Calculated properties

compound  space group  case  theory  result  experiment
Th5Si6  #65  -  DFT (r2SCAN)  net magnetization 0.0 μ_B/atom  -
Hf2Pt3Cu  #99  (110) slab  DFT (r2SCAN)  E_surf 1.6 J/m2  -
BaTeS3  #62  -  DFT (r2SCAN)  shear modulus 15 GPa; E 37 GPa  -
zinc-blende BP  F-43m  -  the RPA on formation and cohesion (on r²SCAN's orbitals)  E_coh (RPA) 4.98 eV atom⁻¹; energy of formation from the elements within the RPA -0.52 eV atom⁻¹  cohesive energy = 984 kJ/mol (heats of formation), formation enthalpy = -115.5 kJ/mol (cubic, 298 K)